compound	symmetry	theory	ΔE_f [eV/atom]
KZn2	Fd-3m	PBE+D3(BJ)	0.16